First-principles data

wurtzite-type AlN with magnesium substituted on 4.17% and hafnium on 4.17% of the cation sites, fully relaxed, single Al₄₄Mg₂Hf₂N₄₈ SQS by HSE06 on r2SCAN+rVV10 geometries (remark: this method missed its lab check) => calculated band gap (counting any defect levels) 5.19 eV
wz-AlN with a cation-site Dy concentration of 33.3%, fully relaxed, single Al₃₂Dy₁₆N₄₈ SQS by HSE06 on r2SCAN+rVV10 geometries (remark: this method missed its lab check; 4f levels left out) => calculated band gap (counting any defect levels) 3.86 eV
monoclinic (P21/c) HfO2 with Y on 6.25% of the cation sites and Nb on 6.25% of the cation sites, stress-free, one quasi-random Hf28Y2Nb2O64 cell by HSE06 on r2SCAN+rVV10 geometries (remark: not checked against measurements) => calculated band gap (counting any defect levels) 4.56 eV
tetragonal P42/nmc Hf₀.₂₅Zr₀.₇₅O₂ with Gd substituting 12.5% of the cation sites and charge-compensating vacancies on 3.12% of the O sites, fully relaxed, single Zr₂₁Hf₇Gd₄O₆₂ SQS by LDA (remark: not checked against measurements; the atoms moved further after the cell was relaxed, which leaves some stress; 4f levels left out) => calculated band gap (counting any defect levels) 3.94 eV
tetragonal P42/nmc HfO₂ with Ca substituting 3.12% of the cation sites and charge-compensating vacancies on 1.56% of the O sites, in-plane lattice fixed to the polar phase's (111) plane at +2% biaxial strain, most stable orientation of this phase, one Hf₃₁CaO₆₃ special quasirandom structure by HSE06 on r2SCAN+rVV10 geometries (remark: not checked against measurements; the tetragonal cell is distorted, and is tetragonal only on average) => calculated band gap (counting any defect levels) 5.70 eV
Zn-substituted polar orthorhombic ZrO₂ with Zn on 9.38% of cation sites and 4.69% of the O sites vacant to compensate it, fully relaxed, single Zr₂₉Zn₃O₆₁ SQS by LDA (remark: not checked against measurements) => calculated band gap (counting any defect levels) 3.48 eV
Er-doped layered hexagonal GaN (4.17% of cation sites, layers held flat), fully relaxed, single Ga₄₆Er₂N₄₈ SQS by HSE06 on r2SCAN+rVV10 geometries (remark: this method missed its lab check; 4f levels left out) => calculated band gap (counting any defect levels) 2.65 eV
Y–Ce co-doped polar o-phase Hf₀.₅Zr₀.₅O₂ (Pca2_1) with Y on 12.5% and Ce on 6.25% of cation sites, compensated by vacancies on 3.12% of O sites, fully relaxed, single Hf₁₃Zr₁₃Y₄Ce₂O₆₂ SQS by HSE06 on r2SCAN+rVV10 geometries (remark: not checked against measurements; the polar phase is strongly distorted; a more distorted form of the stress-free polar phase is lower) => calculated band gap (counting any defect levels) 3.91 eV
Ruddlesden-Popper phase Sr₄Ti₃O₁₀, (001) film at +2% biaxial strain, space group Aea2 by HSE06 on r2SCAN+rVV10 geometries (remark: not checked against measurements) => calculated band gap 3.59 eV
α-PbO2-type TiO2 with 1 Te for Ti in 16 formula units, stress-free, space group C2 by HSE06 on r2SCAN+rVV10 geometries (remark: not checked against measurements; the α-PbO2-type cell's phonons weren't tested) => calculated band gap 2.57 eV
wz-ZnO with a cation-site Mg concentration of 50%, (0001)-oriented film at +2% epitaxial strain, biaxial, one Zn₂₄Mg₂₄O₄₈ special quasirandom structure, uniform switching through the hexagonal layered (h-BN-type) phase by HSE06 on r2SCAN+rVV10 geometries => calculated band gap (at the transition state) 3.87 eV
wurtzite-type GaN with zinc substituted on 16.7% and zirconium on 16.7% of the cation sites, (0001) growth plane, -2% biaxial strain, disorder represented by a single quasi-random Ga₃₂Zn₈Zr₈N₄₈ supercell by HSE06 on r2SCAN+rVV10 geometries (remark: this method missed its lab check) => calculated band gap (counting any defect levels) 2.61 eV